{"compound": "Sn2Ge2SeS5", "space_group": "P21", "method": "HSE12s", "remark": "doubtful: it includes the strain energy of another functional's geometry", "mixing energy relative to SnGeSe3 and SnGeS3 in the P21/c structure [meV atom⁻¹]": 1.215}